GeSiO4 in Cmmm by revPBE+D3(BJ) → electron effective mass 0.35 m_0
SiO2 in Imma, +1.6% biaxial strain in the (100) plane by DFT (PBE) → electron effective mass 0.60 m_0 [observed: SiO2 (amorphous): electron mass = 0.5 m_e (film, tunnelling effective mass, thermally grown thin oxide, Fowler-Nordheim tunnelling)]
Sr3SnTi2O9 in P4/mmm by LAK → electron effective mass 0.72 m_0
WO3 in P-421m, +1.2% biaxial strain in the (001) plane by r2SCAN meta-GGA (remark: doubtful) → electron effective mass 0.43 m_0 [observed: unstrained WO3 (P21/c): electron mass = 0.9 m_e (298 K, approximate value)]
Al3TaO7 in C2221 by DFT (PBEsol) → electron effective mass 0.76 m_0
A-type Y2O3 in P-3m1 by r2SCAN meta-GGA → electron effective mass 0.79 m_0
YScInN3 in Cm, +1.5% shear strain between [001] and [010] by mBJ → electron effective mass 0.47 m_0
SnGeSi2O8 in Amm2 by DFT (PBE) → electron effective mass 0.29 m_0
In2GaAlO6 in Cm, -3.6% biaxial strain in the (100) plane by r2SCAN meta-GGA → electron effective mass 0.27 m_0
CdZnSi2O6 in R3, +4.5% biaxial strain in the (0001) plane by r2SCAN meta-GGA → electron effective mass 0.30 m_0
Li3TaO4 in Pmn21, +1% uniaxial strain along [001] by r2SCAN meta-GGA → electron effective mass 0.69 m_0
YLuSi2O7 in C2 by DFT (PBE) → electron effective mass 0.51 m_0
Ca2NF in P-3m1 by DFT (PBEsol) → electron effective mass 0.36 m_0
Sc2InAl2N5 in C2/c by DFT (PBEsol) → electron effective mass 0.45 m_0
AlBN2 in Pmm2, at 3 GPa by DFT-LDA → electron effective mass 0.47 m_0
Pb2TiSnO6 in Pmm2 by DFT (PBE) → electron effective mass 0.61 m_0
Ta2O5 in Cmmm by DFT (PBE) (remark: doubtful) → electron effective mass 0.42 m_0
ScInN2 in P3m1 by DFT (PBE) → electron effective mass 0.54 m_0
InAlPAs in Pm, +3% uniaxial strain along [010] by DFT (PBEsol) → electron effective mass 0.09 m_0
Al3P2As in Imm2 by DFT (PBE) (remark: doubtful) → electron effective mass 0.32 m_0
CdBr2, two-dimensional structure, on the lattice of CdCl2 by DFT (PBEsol) → electron effective mass 0.35 m_0
ScCu2InO4 in P-3m1, +2% uniaxial strain along [1-100] by DFT (PBE) → electron effective mass 0.49 m_0
CdSnS2 in R3m, +1.5% uniaxial strain along [1-100], other dimensions held by DFT-LDA (remark: doubtful) → electron effective mass 0.34 m_0
Ga2SeS in R3m by PBE+D3(BJ) → electron effective mass 0.15 m_0